With DFT-PBE, we obtain for monoclinic K4AuTlSn3 (Cc, no. 9) a formation energy of -0.31 eV/atom.
With DFT (r2SCAN), we obtain for LiAuS (Fddd) a formation energy of -0.83 eV/atom.
With DFT (r2SCAN), we obtain for hexagonal LuCo5 (P6/mmm, no. 191) a formation energy of -0.09 eV/atom.
With DFT (r2SCAN), we obtain for monoclinic Ca2MnOsO6 (P21/c, no. 14) a formation energy of -2.32 eV/atom.